hydroxylated α-Al2O3(0001), with 15.3 bridging OH per nm², surface Al atom (bonded to 5 O; 1.4 Å below the adsorbate-free surface's top heavy atom) beside the adsorbed product of the step O-H* + MoCl5 → O-MoCl4* + HCl, coverage 0.73 per nm² / HSE06 ΔSCF on r²SCAN+rVV10 geometries (remark: its lab check passed, but had no case like this; its calibration, in a metal, may not carry over; the product may have lower forms) / core-level Al 2p3/2 binding energy (from the vacuum level of the adsorbate-free surface, calibrated to one measured line): 77.78 eV
bare, unpassivated (10$\bar{1}$0) AlN, surface Al atom (bonded to 3 N, and to O of the adsorbate; 0.1 Å above the adsorbate-free surface's top heavy atom) beside the adsorbed product of the step MoO2Cl2 → MoO2Cl* + Cl*, coverage 1.08 per nm² / HSE06 ΔSCF on r²SCAN+rVV10 geometries (remark: its lab check passed, but had no case like this; its calibration, in a metal, may not carry over; the product may have lower forms) / core-level Al 2p3/2 binding energy (from the vacuum level of the adsorbate-free surface, calibrated to one measured line): 78.25 eV